Mg3 O4 Zn1 (space group P4/mmm); RPBE; theoretical E<sub>g</sub> (direct) 3.137 eV
Ge1 O6 Si2 (space group C222), at 9 GPa; DFT (LDA); theoretical E<sub>g</sub> (direct) 5.479 eV